We ran PBEsol+SOC + Landauer transport on Si at the Σ3 (110) twist grain boundary in bcc W (substituting for W, 1.17 solute atoms per nm²) (remark: the same calculation in r2SCAN missed its lab check on pure metals' clean boundaries; the functionals differ widely on the added resistance; may not be converged) and found that its solute-induced increase in specific grain boundary resistance is 0.060 fΩ m², its specific resistance (resistance × area) is 1.70 fΩ m², its average electron reflection coefficient is 56.0 % and its area-normalised Landauer conductance, G/A is 0.3296 ×10¹⁵ S/m².